First-principles data

| compound | space group | case | functional | root-mean-square displacement of atoms from their ideal lattice positions [Å] | largest principal strain against the perfect crystal at equal volume (in any cell, uncertain by up to 2 points) [%] | average number of Al neighbors per interstitial atom |
|---|---|---|---|---|---|---|
| Al | Fm-3m | randomly distributed O interstitials, defect-to-lattice-site ratio 12.0:100 | GGA-PBEsol | 0.12 | 0.4 | 4 |